LAK on r²SCAN geometries predicts that InGaZnO4 (R3m) with Si on 4% of the Zn sites (4.9×10²⁰ cm⁻³) (crystal with Ga and Zn in separate layers, periodic array of neutral dopants, at the undoped r2SCAN lattice, site symmetry m, no spin-orbit coupling) (remark: not checked against measurements) has a Fermi level above the conduction band edge of 1.092 eV.
GGA-PBEsol predicts that the band of the Hf-Cl stretch of Cl bonded to Hf (mixed with the Hf-O stretch of OH bonded to Hf and Sn; one mode per cell) at the reacting site after the step Sn-O-H* + HfCl4 → Sn-O-HfCl3* + HCl (earlier: SnCl4 binds at O-H and loses Cl as HCl, then H2O replaces the grafted group's Cl with OH, releasing HCl (three times)) on OH-terminated α-cristobalite SiO2(101) with 4.9 single Si-OH groups per nm² (1.6 nm² cell) (remark: such values missed their lab check in r2SCAN+rVV10; the product may have lower forms; less sure, as it couples to atoms that were held) has a harmonic wavenumber of 388 cm-1.
HSE gives a La–C defect pair (LaHf–CO) in monoclinic HfO2 [P21/c, No. 14] (on the O site with 4 Hf neighbours at a mean 2.20 Å, net spin 1 μB at charge -2 and 0 μB at charge -3, in a metastable form at charge -3) (remark: the pair isn't bound at some charges) a transition level above valence band (-2/-3) of 3.95 eV and a transition level below conduction band (-2/-3) of 1.77 eV.
LAK on r²SCAN geometries gives an In atom (bonded to 6 O; 3.45 Å from the defect) at interstitial H (charge -1; as H on metal; nearest metals Ga at 1.8 Å, In at 1.9 Å, Zn at 3.0 Å, In at 3.4 Å and In at 3.4 Å) in amorphous phase of In-Ga-Zn-O with 3:1:1 cation stoichiometry (remark: such values missed their lab check, which had only other elements; a learned potential made the glass; usually not the lowest form at this charge) a quadrupole coupling C_Q of ¹¹⁵In of 162 MHz.